Computed values

Ga diffusing interstitially in titanium carbosilicide (P6_3/mmc, No. 194) was studied in r2SCAN (remark: not checked against measurements), where its migration barrier (within the (001) plane) equals 0.24 eV, its upper bound on the migration barrier (in all three dimensions) equals 8.87 eV and its solution energy at the highest saddle (against bulk Ga) equals 1.30 eV.